DFT results

Compound & Case & Functional & Remark & O 1s XPS binding energy shift (initial-state approximation) referenced to the mean of all O sites in the defect-free film [eV] & Initial-state chemical shift of the O 1s XPS binding energy from the same atom's defect-free value [eV] \\
\hline
amorphous In-Ga-Zn oxide (In:Ga:Zn = 1:3:6) & O atom (bonded to 2 Ga and 1 Zn; 3.03 Å from the defect) at an O vacancy holding one H (charge +1; as H on metal; the missing O was bonded to 4 Zn; nearest metals Zn at 2.0 Å, Zn at 2.0 Å, Zn at 2.9 Å, Zn at 2.9 Å and Zn at 3.3 Å) & r2SCAN meta-GGA & not checked against measurements; a learned potential made the glass; without the cell's charged background, about 0.2 eV higher per unit of positive charge; with the core hole its sign may differ & 0.67 & 0.22 \\
amorphous InZnO_x (In/Zn = 5/1) & O atom (bonded to 2 In and 2 Zn; 2.98 Å from the defect) at interstitial H (charge -1; as H on metal; nearest metals In at 1.8 Å, In at 2.3 Å, In at 2.5 Å, In at 3.1 Å and In at 3.1 Å) & r2SCAN meta-GGA & not checked against measurements; a learned potential made the glass; usually not the lowest form at this charge; includes a lasting rearrangement of the glass; without the cell's charged background, about 0.2 eV higher per unit of positive charge; with the core hole its sign may differ & -0.45 & -0.19 \\
amorphous GaZnO_x (Ga/Zn = 1/5) & O atom (bonded to 1 Ga and 3 Zn; 3.01 Å from the defect) at an O vacancy holding one H (charge +1; as H on metal; the missing O was bonded to 1 Ga and 3 Zn; nearest metals Ga at 1.8 Å, Zn at 2.0 Å, Zn at 2.5 Å, Zn at 2.7 Å and Ga at 3.2 Å) & r2SCAN meta-GGA & not checked against measurements; a learned potential made the glass; without the cell's charged background, about 0.2 eV higher per unit of positive charge; with the core hole its sign may differ & 0.40 & 0.10 \\
amorphous InGaO_x (In/Ga = 2/1) & O atom (bonded to 1 In and 2 Ga; to 2 In and 2 Ga without the defect; 3.93 Å from the defect) at interstitial H (charge -1; as a hydroxyl; nearest metals Ga at 2.5 Å, In at 2.6 Å, In at 2.7 Å, Ga at 2.8 Å and In at 3.5 Å) & r2SCAN meta-GGA & not checked against measurements; a learned potential made the glass; it may ionize in a larger cell; metals trap two of the electrons, and in HSE06 such forms are almost never as stable as charge +1; without the cell's charged background, about 0.2 eV higher per unit of positive charge; with the core hole its sign may differ & -0.16 & -0.09 \\
amorphous In-Ga oxide (In:Ga = 1:1) & O atom (bonded to 4 In; 3.61 Å from the defect) at an O vacancy with one H 4.3 Å away (charge -1; as H on metal; the missing O was bonded to 1 In and 2 Ga; the metals nearest to the vacant site are Ga at 1.6 Å, Ga at 1.7 Å, In at 1.8 Å, Ga at 2.7 Å and Ga at 4.2 Å) & r2SCAN meta-GGA & not checked against measurements; a learned potential made the glass; metals trap two of the electrons, and in HSE06 such forms are almost never as stable as charge +1; without the cell's charged background, about 0.2 eV higher per unit of positive charge; with the core hole its sign may differ & 0.04 & -0.10 \\
amorphous In2O3 & O atom (bonded to 3 In; 3.30 Å from the defect) at an O vacancy holding two H (charge +2; as one H on metal and a hydroxyl; the missing O was bonded to 3 In; nearest metals In at 2.2 Å, In at 2.3 Å, In at 2.4 Å, In at 3.2 Å and In at 3.2 Å) & r2SCAN meta-GGA & not checked against measurements; a learned potential made the glass; without the cell's charged background, about 0.2 eV higher per unit of positive charge; with the core hole its sign may differ & -0.08 & 0.06 \\
amorphous In-Ga-Zn oxide (In:Ga:Zn = 1:4:1) & O atom (neighbours Ga at 1.81 Å (which has 4 O), Zn at 1.92 Å (4 O), Ga at 1.97 Å (3 O); 3.49 Å from the defect) at an O vacancy with one H 3.1 Å away (charge -1; as H on metal; the missing O was bonded to 3 Ga; the metals nearest to the vacant site are Ga at 1.6 Å, Ga at 2.3 Å, Ga at 2.6 Å, Ga at 3.0 Å and Zn at 3.2 Å) & r2SCAN meta-GGA & not checked against measurements; a learned potential made the glass; it may ionize in a larger cell; metals trap two of the electrons, and in HSE06 such forms are almost never as stable as charge +1; includes a lasting rearrangement of the glass; without the cell's charged background, about 0.2 eV higher per unit of positive charge; with the core hole its sign may differ & -0.08 & -0.51 \\
amorphous multicomponent oxide with In, Ga and Zn cations in a mole ratio of 3:2:1 & O atom (bonded to 1 In, 1 Ga and 1 Zn; 2.66 Å from the defect) at an O vacancy with one H 2.4 Å away (charge -1; as H on metal; the missing O was bonded to 1 In, 1 Ga and 2 Zn; the metals nearest to the vacant site are In at 1.7 Å, In at 1.9 Å, Ga at 2.5 Å, In at 2.5 Å and In at 3.4 Å) & r2SCAN meta-GGA & not checked against measurements; a learned potential made the glass; it may ionize in a larger cell; metals trap two of the electrons, and in HSE06 such forms are almost never as stable as charge +1; without the cell's charged background, about 0.2 eV higher per unit of positive charge; with the core hole its sign may differ & -0.30 & -0.10 \\
amorphous In-Ga-Zn oxide (In:Ga:Zn = 2:3:1) & O atom (bonded to 1 In and 2 Ga; 3.16 Å from the defect) at an O vacancy holding one H (charge +1; as H on metal; the missing O was bonded to 1 In, 2 Ga and 1 Zn; nearest metals Ga at 2.0 Å, Zn at 2.1 Å, In at 2.3 Å, Ga at 2.4 Å and Ga at 3.4 Å) & r2SCAN meta-GGA & not checked against measurements; a learned potential made the glass; includes a lasting rearrangement of the glass; without the cell's charged background, about 0.2 eV higher per unit of positive charge; with the core hole its sign may differ & -0.19 & -0.12 \\
amorphous InGaO_x (In/Ga = 1/2) & O atom (bonded to 2 In and 1 Ga; 2.92 Å from the defect) at an O vacancy (charge +2; the missing O was bonded to 2 In and 1 Ga; nearest metals In at 2.2 Å, In at 2.3 Å, Ga at 2.8 Å, Ga at 3.3 Å and Ga at 3.5 Å) & r2SCAN meta-GGA & not checked against measurements; a learned potential made the glass; includes a lasting rearrangement of the glass; without the cell's charged background, about 0.2 eV higher per unit of positive charge; with the core hole its sign may differ & 0.00 & 0.20 \\
amorphous Ga2O3 & O atom (bonded to 2 Ga; 3.31 Å from the defect) at an O vacancy holding one H (charge -1; as H on metal; the missing O was bonded to 3 Ga; nearest metals Ga at 1.4 Å, Ga at 1.7 Å, Ga at 2.1 Å, Ga at 3.1 Å and Ga at 3.5 Å) & r2SCAN meta-GGA & not checked against measurements; a learned potential made the glass; metals trap two of the electrons; without the cell's charged background, about 0.2 eV higher per unit of positive charge; with the core hole its sign may differ & -0.92 & -0.17 \\
amorphous In-Ga-Zn oxide (In:Ga:Zn = 1:2:1) & O atom (neighbours Ga at 1.81 Å (which has 4 O), Ga at 1.86 Å (4 O), In at 2.25 Å (4 O); 2.67 Å from the defect) at an O vacancy holding one H (charge -1; as H on metal; the missing O was bonded to 1 In, 1 Ga and 1 Zn; nearest metals Zn at 1.7 Å, Ga at 1.9 Å, In at 2.6 Å, Ga at 3.0 Å and Ga at 3.4 Å) & r2SCAN meta-GGA & not checked against measurements; a learned potential made the glass; it may ionize in a larger cell; metals trap two of the electrons, and in HSE06 such forms are almost never as stable as charge +1; without the cell's charged background, about 0.2 eV higher per unit of positive charge; with the core hole its sign may differ & -0.22 & -0.82 \\
amorphous InZnO_x (In/Zn = 2/1) & O atom (bonded to 2 In and 2 Zn; 3.20 Å from the defect) at an O vacancy (charge 0; the missing O was bonded to 4 In; nearest metals In at 1.7 Å, In at 2.4 Å, In at 2.5 Å, In at 2.8 Å and Zn at 3.7 Å) & r2SCAN meta-GGA & not checked against measurements; a learned potential made the glass; includes a lasting rearrangement of the glass; with the core hole its sign may differ & 0.21 & 0.06 \\
amorphous In-Ga-Zn oxide (In:Ga:Zn = 3:1:2) & O atom (bonded to 3 In and 1 Zn; 3.36 Å from the defect) at an O vacancy holding two H (charge 0; as two H on metals; the missing O was bonded to 4 In; nearest metals In at 2.1 Å, In at 2.2 Å, In at 2.5 Å, In at 2.5 Å and Ga at 3.6 Å) & r2SCAN meta-GGA & not checked against measurements; a learned potential made the glass; with the core hole its sign may differ & -0.14 & 0.24 \\
amorphous InZnO_x (In/Zn = 1/5) & O atom (bonded to 4 Zn; to 5 Zn without the defect; 3.78 Å from the defect) at interstitial H (charge -1; as a hydroxyl; nearest metals Zn at 2.4 Å, Zn at 2.4 Å, Zn at 2.4 Å, Zn at 2.6 Å and Zn at 2.7 Å) & r2SCAN meta-GGA & not checked against measurements; a learned potential made the glass; metals trap two of the electrons, and in HSE06 such forms are almost never as stable as charge +1; includes a lasting rearrangement of the glass; without the cell's charged background, about 0.2 eV higher per unit of positive charge; with the core hole its sign may differ & -0.50 & -0.49 \\
amorphous multicomponent oxide with In, Ga and Zn cations in a mole ratio of 4:1:1 & O atom (bonded to 3 In and 1 Zn; 2.79 Å from the defect) at interstitial H (charge -1; as a hydroxyl; nearest metals In at 2.6 Å, In at 2.7 Å, In at 2.7 Å, In at 2.7 Å and In at 2.7 Å) & r2SCAN meta-GGA & not checked against measurements; a learned potential made the glass; the structure isn't a minimum in HSE06; it may ionize in a larger cell; metals trap two of the electrons, and in HSE06 such forms are almost never as stable as charge +1; without the cell's charged background, about 0.2 eV higher per unit of positive charge; with the core hole its sign may differ & 0.03 & 0.09 \\